First-principles data

formula & system & functional & remark & isotropic ⁶¹Ni hyperfine coupling a [MHz] \\
\hline
diamond cubic silicon & nickel interstitial neighboring substitutional gallium (Niᵢ–Ga(Si)), charge 0, spin 1/2, about Cs symmetry, nucleus: Ni with 5 Si at 2.31 to 2.36 Å and 1 Ga at 2.37 Å, part of the defect and with the most spin & DFT-HSE06 & transition-metal guests' couplings missed their lab check; much of the isotropic part may be the PAW potential's error; the orbital term is left out, and may be large & 55.2 \\